DFT results

PBEsol ΔSCF on HSE06 geometries run on amorphous HfO2 on amorphous InGaZn4O7, O atom (bonded to 1 Ga at 1.88 Å, 1 In at 2.13 Å and 1 Hf at 2.15 Å; bonded to the added Hf; 3.3 Å into the amorphous InGaZn4O7 from the interface) at Hf on Zn's site with added H (charge +3; 3.5 Å into the amorphous InGaZn4O7 from the interface) in a stack (remark: atoms' shifts narrowly missed their lab check; one small model of the interface; includes a wider rearrangement of the stack) finished: O 1s XPS peak shift toward higher binding energy from the average position inside the amorphous InGaZn4O7 before the defect is introduced = 0.36 eV, initial-state O 1s CLS vs. the mean line of the defect-free a-InGaZn4O7 interior = 0.21 eV, final-state contribution to the O 1s core-level shift relative to the mean line inside defect-free amorphous InGaZn4O7 = 0.15 eV
HSE06-D3(BJ)//r²SCAN+rVV10 with a ωB97M-V cluster correction run on otherwise Cl-terminated Ge(001)-(2×1), reaction C2H4(g) → C2H4* (addition to dangling bonds; one C atom bonds to each site) at the two atoms of one dimer (bare Ge and bare Ge), 2.56 nm² supercell (remark: r2SCAN+rVV10 missed its lab check on barriers) finished: Ea from the adsorbed state = 0.57 eV, apparent barrier referenced to separated reactants = -0.51 eV, reverse barrier height Eb,rev = 1.18 eV
LAK on r²SCAN geometries run on amorphous multicomponent oxide with In, Ga and Zn cations in a mole ratio of 1:1:2, Zn atom (bonded to 4 O; 3.87 Å from the defect) at an O vacancy holding one H (charge -1; as H on metal; the missing O was bonded to 2 In and 2 Zn; nearest metals Zn at 1.9 Å, In at 2.1 Å, Zn at 2.7 Å, In at 3.0 Å and Ga at 3.2 Å) (remark: such values missed their lab check; a learned potential made the glass; metals trap two of the electrons, and in HSE06 such forms are almost never as stable as charge +1; the sign means little, as η is near 1) finished: ⁶⁷Zn quadrupole coupling constant (C_Q) = -11.0 MHz
HSE06 on r²SCAN+rVV10 geometries run on wurtzite GaN with Zn on 16.7% of the cation sites and Zr on 16.7% of the cation sites, (0001) film at +2% biaxial strain, one quasi-random Ga32Zn8Zr8N48 cell, uniform polarization reversal through the layered hexagonal structure (remark: not checked against measurements) finished: ferroelectric switching barrier = 285.4 meV per formula unit
rev-vdW-DF2 run on (101) surface of α-cristobalite SiO2 with 4.9 Q³ silanols/nm², band of the bend of OH bonded to Hf and O (mixed with the torsion of OH bonded to Si; bend of OH bonded to Hf and Si; the lower in wavenumber of 2 such; 2 modes per cell) at the reacting site after the step O-HfCl3* + H2O2 → O-HfCl2(OOH)* + HCl (earlier: HfCl4 binds at O-H and loses Cl as HCl), 1.6 nm² surface cell (remark: not checked against measurements; the product may have lower forms; less sure, as it couples to atoms that were held) finished: infrared intensity per cell for polarization perpendicular to the surface = 0.7 km/mol
DFT (PBEsol) run on pristine m-HfO2(-111) surface, band of the antisymmetric Hf-O stretch of O bonded to four Hf (one mode per cell) at the reacting site after the step HfCl3* → HfCl2* + Cl* (earlier: HfCl4 dissociates at its bond to Cl), 1.3 nm² surface cell (remark: not checked against measurements; the product may have lower forms; less sure, as it couples to atoms that were held) finished: infrared intensity per cell for polarization perpendicular to the surface = 18 km/mol
hybrid DFT (HSE06) run on 4H-SiC, O-S pair (O_C–S_C), lowest-energy configuration for each charge state (remark: a charge isn't stable at this strain; not checked against measurements) finished: change in defect formation energy at +2% biaxial strain in the (001) plane for charge state +1, with the Fermi level at the VBM = -571 meV
RPBE run on Cu self-diffusion along the coincidence interface of Cu(111) with Ta-terminated trigonal Ta2N(0001), 13:9 coincidence cell, rotation angle 13.9°, Ta2N strained by -1.2% and -1.2% (remark: the same calculation in r2SCAN missed its lab check; an idealized interface) finished: energy required to form a Cu vacancy = 0.21 eV, Cu self-interstitial formation energy = 1.86 eV
r²SCAN-D4//ωB97X-D3(BJ) run on silyl-transfer reaction IrCl(CO)3 + SiHCl3 → Ir(SiCl3)(CO)3 + HCl in the gas phase (remark: not checked against measurements) finished: relative enthalpy ΔH of the singlet TS in step 1 of 2 at 298 K (separated reactants as zero) = 37.8 kJ mol⁻¹
hybrid DFT (HSE06) run on zinc-blende Si0.5Ge0.5 (#216), Co substitutional on Si (Co_Si), an ordered alloy, charge -1, spin 1, about Cs symmetry, nucleus: Ge with 1 Co at 2.36 Å and 3 Si at 2.39 to 2.40 Å, 2.36 Å from the atom with the most spin finished: atomic spin population (Voronoi partitioning) = 0.037 electrons, s-orbital spin population in the atom's PAW sphere = 0.005 electrons, Np↑ − Np↓ in the atom's PAW sphere = -0.002 electrons, d-orbital spin population in the atom's PAW sphere = 0.002 electrons
r²SCAN + one-dimensional multiphonon theory with HSE06 coupling run on zinc-blende GaAs (F-43m), vacancy of As next to interstitial H, net spin 0 μB at charge 0 and 1 μB at charge -1, in a metastable form at charge 0 and -1 (remark: one charge is never the lowest (negative U); the carrier changes its orbital on the way; from an extrapolated curve; other routes probably dominate; such values missed their lab check badly, and real capture can be far faster) finished: direct non-radiative multiphonon capture cross-section for holes at room temperature, defect initially in charge state -1 = 2.8e-23 cm²
ωB97X-D3(BJ) run on gaseous Ga(C2H5)(NH2)2 finished: dipole moment = 0.12 D